We ran r²SCAN+rVV10 on cubic EuLiK<sub>2</sub>Cl<sub>6</sub> in Fm-3m and found that its electron DOS mass m<sub>de</sub> is 3.4 m₀, its CB effective density of states at room temperature is 1.6e+20 cm⁻³, its gap to the next-higher conduction band in the same spin channel is 4.99 eV, its E<sub>CBM</sub>(opposite spin) − E<sub>CBM</sub> is 4.04 eV, its m<sub>h</sub> is 2.6 m₀ and its m<sub>dh</sub>* is 4.7 m₀.

We ran r²SCAN+rVV10 on rhombohedral VTa<sub>2</sub>Se<sub>2</sub>S<sub>4</sub> in R3m and found that its tantalum 5d density of states at the Fermi energy per eV per tantalum atom is 1.16, its vanadium 3d density of states at the Fermi energy per eV per vanadium atom is 0.078, its selenium 4p density of states at the Fermi energy per eV per selenium atom is 0.019 and its sulfur 3p density of states at the Fermi energy per eV per sulfur atom is 0.16.

We ran r²SCAN+rVV10 on CaLaY2As4 in P2/m and found that its 400–700 nm absorption cross section per volume of a sphere in water in the small-particle limit is 16 μm²/μm³ and its 700–1350 nm absorption cross section per volume of a sphere in water in the small-particle limit is 11 μm²/μm³.

When AgCuPtF6 in P42nm is calculated with r²SCAN+U, the formation enthalpy is -1.46 eV/atom.

We ran DFT (r2SCAN) on η-Zn<sub>3</sub>Zr<sub>3</sub>O and found that its main component V<sub>zz</sub> of the EFG tensor at Zr is -2.65 ×10²¹ V/m², its electric field gradient asymmetry η at the zirconium nucleus is 0.50, its modulus of the zirconium nuclear quadrupole coupling e²Qq/h is 11.3 MHz, its frequency of the uppermost Zr NQR line is 3.23 MHz, its main component V<sub>zz</sub> of the EFG tensor at O is -0.64 ×10²¹ V/m² and its electric field gradient asymmetry η at the oxygen nucleus is 0.00.

When InGa3N4 in Cm is calculated with DFT (r2SCAN), the electron DOS mass m<sub>de</sub> is 0.14 m₀, the CB effective density of states at room temperature is 1.4e+18 cm⁻³, the energy separation to the next conduction band is 2.59 eV, the m<sub>h</sub> is 1.0 m₀, the m<sub>dh</sub>* is 1.4 m₀ and the VB effective density of states at room temperature is 4.1e+19 cm⁻³.

We ran DFT (r2SCAN) on trigonal RhCdAgCl<sub>6</sub> in P-31c and found that its main component V<sub>zz</sub> of the EFG tensor at Ag is -1.58 ×10²¹ V/m², its electric field gradient asymmetry η at the silver nucleus is 0.00, its main component V<sub>zz</sub> of the EFG tensor at Cd is 3.18 ×10²¹ V/m², its electric field gradient asymmetry η at the cadmium nucleus is 0.00, its main component V<sub>zz</sub> of the EFG tensor at Rh is -0.105 ×10²¹ V/m² and its electric field gradient asymmetry η at the rhodium nucleus is 0.00.

When hexagonal Np<sub>2</sub>Sb in P6<sub>3</sub>/mmc is calculated with DFT (r2SCAN), the distance between nearest neptunium atoms is 2.44 Å and the shortest Np–Sb distance is 3.10 Å.